Computed values

* CdV2O4(OH)2 (Pnma): r2SCAN largest site-resolved magnetic moment 0.76 Bohr magnetons, saturation magnetization 0.21 T, ferromagnetic stabilization energy relative to the lowest competing magnetic order 2 meV per magnetic atom